crystal  symmetry  method  formation energy [eV per atom]
MgInAlSe$_{4}$  I$\bar{4}$  r²SCAN  -1.1